Simulation summary

| compound | space group | case | theory | remark | result |
|---|---|---|---|---|---|
| cubic intermetallic AuAl₂ | No. 225 | V_Al–He complex, V_Al-trapped He, 7 Al/6 Au coordination, V_Al formation counted, referenced to He(g) and pure Al | r²SCAN | not checked against measurements; a site further from the vacancy may bind it more | solution energy (without zero-point energy) 2.97 eV; solution energy (with zero-point energy) 3.05 eV |
| trigonal tantalum nitride (Ta₂N) | No. 162 | V_N–Br complex, energetically preferred N site, Br adjacent to 6 Ta and 3 N, includes forming the vacancy, Br₂ gas as the bromine source, removed atom going to pure nitrogen | r2SCAN+rVV10 on rescaled r2SCAN geometries | not checked against measurements | solution energy (without zero-point energy) 8.64 eV; solution energy (with zero-point energy from r2SCAN) 8.67 eV |
| cubic intermetallic CoAl | No. 221 | V_Al–He complex, He adjacent to 8 Co and 6 Al, E_f(vacancy) included, reference states: He gas for the solute, pure Al for the removed atom | r2SCAN+rVV10 on rescaled r2SCAN geometries | not checked against measurements; run without spin, though r2SCAN would give the crystal moments | solution energy (without zero-point energy) 5.34 eV; solution energy (with zero-point energy from r2SCAN) 5.43 eV |
| Mo3Si | Pm-3n | Cu on Mo's site | RPBE on r2SCAN geometries | not checked against measurements | solution energy (against bulk Cu and bulk Mo) 1.83 eV |
| amorphous phase of ZrSiO₄ | - | one Ar atom, site of lowest insertion energy in one supercell, nearest atom of the unperturbed glass 2.8 Å from its center, tightest contact Ar–O 2.91 Å | rev-vdW-DF2 on r2SCAN+rVV10 geometries | not checked against measurements; a learned potential made the glass | solution energy (from the free gas, negative if bound) -0.01 eV |
| hexagonal tantalum nitride (TaN) | No. 187 | Ge atom occupying a N lattice site | PBEsol on r2SCAN geometries | not checked against measurements; may not be converged with the cell's size | solution energy (against bulk Ge and N2) 6.91 eV |
| cubic intermetallic RhAl | No. 221 | Zr atom occupying an Al lattice site, rich limits from the elemental reference phases or the onset of spontaneous vacancy formation, neglecting secondary compound phases | RPBE on r2SCAN geometries | not checked against measurements | solution energy (Rh-rich, Zr from bulk Zr) -0.97 eV; solution energy (Al-rich, Zr from bulk Zr) 0.61 eV |
| tetragonal intermetallic TiAl₃ | No. 139 | V_Al–P complex, energetically preferred Al site, P adjacent to 4 Ti and 8 Al, includes forming the vacancy, P2 gas as the phosphorus source, removed atom going to pure aluminum | RPBE on rescaled r2SCAN geometries | not checked against measurements | solution energy (without zero-point energy) -1.06 eV; solution energy (with zero-point energy from r2SCAN) -1.04 eV |
| Ta | Im-3m | Bi on Ta's site | r²SCAN | not checked against measurements | solution energy (against bulk Bi) 0.61 eV |
| orthorhombic molybdenum carbide (Mo₂C) | No. 60 | La atom occupying a Mo lattice site | RPBE on r2SCAN geometries | not checked against measurements | solution energy (against bulk La and bulk Mo) 3.15 eV |
| amorphous phase of LaAlO₃ | - | one He atom, site of lowest insertion energy in one supercell, nearest atom of the unperturbed glass 2.38 Å from its center, tightest contact He–O 2.55 Å | r2SCAN+rVV10 | not checked against measurements; a learned potential made the glass | solution energy (from the free gas, negative if bound) 0.17 eV; zero-point correction to the solution energy 0.04 eV |
| tetragonal intermetallic Ru₂Al₃ | No. 139 | In atom occupying an Al lattice site, energetically preferred site among the inequivalent ones | PBEsol on r2SCAN geometries | not checked against measurements | solution energy (against bulk In and bulk Al) 1.58 eV |
| trigonal niobium nitride (Nb₂N) | No. 162 | Ge atom occupying a N lattice site, energetically preferred site among the inequivalent ones | optB86b-vdW on r2SCAN geometries | not checked against measurements | solution energy (against bulk Ge and N2) 5.60 eV |
| cubic Ag | No. 225 | interstitial Cl atom, energetically preferred site, Cl with 6 neighboring Ag, referenced to Cl₂ gas | PBEsol on rescaled r2SCAN geometries | not checked against measurements | solution energy (without zero-point energy) 2.37 eV; solution energy (with zero-point energy from r2SCAN) 2.40 eV |
| cubic intermetallic RuTi | No. 221 | Fe atom occupying a Ru lattice site, rich limits from the elemental reference phases or the onset of spontaneous vacancy formation, neglecting secondary compound phases | PBEsol on r2SCAN geometries | not checked against measurements | solution energy (Ru-rich, Fe from bulk Fe) 0.67 eV; solution energy (Ti-rich, Fe from bulk Fe) -0.84 eV |
| excess Ti atom dissolved in methylated organosilicate (SiCOH), one –CH3 per Si | - | +2 charge state, Fermi level at the middle of the gap, averaged over supercells using the most stable site in each | DD-PBE0 on r2SCAN geometries | not checked against measurements; the glass is a bond-switching model | solution energy (against a free Ti atom) -3.11 eV |
| cubic hafnium carbide (HfC) | No. 225 | interstitial Fe atom | RPBE on r2SCAN geometries | not checked against measurements | solution energy (against bulk Fe) 5.95 eV |
| interstitial Ag in amorphous Pd₈₀Si₂₀ | - | relaxed from the largest voids, site-averaged | r²SCAN | not checked against measurements; a learned potential made the glass | solution energy (against bulk Ag) 0.78 eV; solution energy at the easiest hop's saddle (against bulk Ag) 1.68 eV |
| cubic nickel silicide (NiSi₂) | No. 225 | La atom occupying a Ni lattice site | r²SCAN | not checked against measurements | solution energy (against bulk La and bulk Ni) 6.30 eV |
| hexagonal titanium silicide (Ti₅Si₃) | No. 193 | Fe atom occupying a Si lattice site, rich limits from the elemental reference phases or the onset of spontaneous vacancy formation, neglecting secondary compound phases | optB86b-vdW on r2SCAN geometries | not checked against measurements | solution energy (Ti-rich, Fe from bulk Fe) 0.13 eV; solution energy (Si-rich, Fe from bulk Fe) 2.20 eV |
| orthorhombic titanium silicide (TiSi) | No. 62 | V_Si–I complex, I neighboring 7 Ti and 3 Si, vacancy creation included, reference states: I2(g) for added I, elemental silicon for removed Si | RPBE on rescaled r2SCAN geometries | not checked against measurements | solution energy (without zero-point energy) 4.56 eV; solution energy (with zero-point energy from r2SCAN) 4.58 eV |
| ZrN | Fm-3m | In on Zr's site | r²SCAN | not checked against measurements | solution energy (against bulk In and bulk Zr) 5.08 eV |
| interstitial Ge in amorphous Zr₂Al₂O₇ | - | in the 0 charge state, mean over the most stable site of each cell | PBEsol on r2SCAN geometries | not checked against measurements; a learned potential made the glass | solution energy (against bulk Ge) 2.55 eV; solution energy (against a free Ge atom) -1.60 eV |
| cubic titanium carbide (TiC) | No. 225 | Ta atom occupying a Ti lattice site, rich limits from the elemental reference phases or the onset of spontaneous vacancy formation, neglecting secondary compound phases | PBEsol on r2SCAN geometries | not checked against measurements | solution energy (Ti-rich, Ta from bulk Ta) -1.28 eV; solution energy (C-rich, Ta from bulk Ta) -1.95 eV |